{"formula": "monoclinic AgSeBr4", "sg": "C2/c", "xc": "r2SCAN+rVV10", "V/N [A^3/atom]": 28.6}